Calculated properties

Compound, Symmetry, Functional, Energy of mixing from MgZrNi2 and MgHfNi2 in the P4/mmm structure [meV/atom]
Ni4ZrHfMg2, No. 65, PET-OMat-S (machine-learned potential), -0.194